Calculated properties

gaseous Zr(NMe2)3(OEt) / PBE0-D3(BJ) / dipole moment 0.44 D / orbital energy of the HOMO -5.86 eV / computed HOMO-LUMO energy gap 5.56 eV / zero-point vibrational energy (ZPVE) 821.9 kJ mol⁻¹ / entropy at 298 K and standard pressure 638 J/(mol K) / harmonic frequency of the mode with the highest IR intensity 2963 cm-1
Zr–Ag pair (neutral atoms, isolated), lowest state found, positive when the dipole vector (− to +) points toward Ag / scalar-relativistic r²SCAN / dipole moment at a separation of 0.3 Å 0.68 D / dipole moment at a separation of 0.35 Å -2.81 D / dipole moment at a separation of 0.4 Å -0.92 D / dipole moment at a separation of 0.45 Å -2.12 D / dipole moment at a separation of 0.5 Å -2.20 D / dipole moment at a separation of 0.6 Å -3.24 D